hydroxyl-covered anatase TiO₂(001) with a terminal OH density of 4.7 × 10¹⁴ cm⁻², surface Ti atom (bonded to 6 O, and to O of the adsorbate; 3.9 Å below the adsorbate-free surface's top heavy atom) beside adsorbed atomic O, 0.78 nm⁻² coverage
functional: r2SCAN+rVV10
remark: the real surface's full reconstruction is left out; a bond of the surface opens
shortest Ti-O bond distance: 1.93 Å
longest Ti–O bond length: 2.08 Å
interatomic distance of the Ti-O bond (substrate to adsorbate): 2.13 Å